Simulation summary

FeCoNi (I4mm) by MEAM (force field) (remark: without LO-TO splitting) -> maximum zone-center phonon frequency (no LO-TO splitting) 279 cm⁻¹
(11-20)-oriented TiHfCN surface (R3m), 9.4 Å slab by DFT-r2SCAN -> electronic density of states near the Fermi level (within about 0.2 eV) 0.371 states/eV per atom
(110)-oriented HfCoSi surface (F-43m), 10.2 Å slab by r²SCAN+rVV10 -> electronic density of states near the Fermi level (within about 0.2 eV) 0.726 states/eV per atom, spin polarization near the Fermi level -23.79 %, maximum local spin moment 0.647 μ_B
Pt₂Al₃ (P-3m1), neutral vacant Pt site (Va_Pt), Al-rich limit, 45-atom supercell by DFT-PBE -> E_f 0.55 eV